Computed values

[HISS] D022 Ni3Mo, (100) slab, d_slab = 3.5 Å: work function = 4.91 eV
[DFT (r2SCAN)] Heusler-type Mn3Si, Pd(Si), 1/8 substitution (remark: doubtful: the cells may differ in a second way, such as a distortion that only some of them made, so their differences needn't come from the stated change): substitution energy = 2.65 eV
[hybrid DFT (HSE06)] CuAgCo [C2/m, #12]: density of states within about 0.4 eV of the Fermi level = 0.269 states/eV per atom, spin polarisation near the Fermi level = -31.73 %, largest spin moment on one atom = 2.124 μB
[PET-OMAD-S (machine-learned potential)] Ti7As2S2 [Imm2, #44], V(Ti)^{×} (3-fold site), 33-atom simulation cell, with respect to the elemental phases: formation energy = 2.36 eV
[DFT (r2SCAN)] VMo2WTe8 [Pmm2, #25], neutral vanadium-on-tellurium antisite (site 2 of 4), 24-site supercell: density of states within about 0.4 eV of the Fermi level = 0.318 states/eV per atom, spin polarisation near the Fermi level = -11.09 %, net spin moment of the cell = 2.546 μB, largest spin moment on one atom = 1.742 μB
[DFT (r2SCAN)] Pb5Sn3SeTe7 [Cm], neutral Pb vacancy (site 2 of 5), 48-atom cell: mean outward shift of the defect site's first shell of neighbours = 0.003 Å, largest shift of a host atom = 0.258 Å
[hybrid DFT (HSE06)] CuZn3Mg2Sr2Si4 [Cm, #8]: density of states within about 0.4 eV of the Fermi level = 0.231 states/eV per atom, energy of mixing from SrMgZn2Si2 and SrMgCu2Si2 in the P-3m1 structure = 0.484 meV/atom
[DFT (r2SCAN)] ZrBi [P213], (001) surface, 5.8 Å film: density of states within about 0.4 eV of the Fermi level = 0.592 states/eV per atom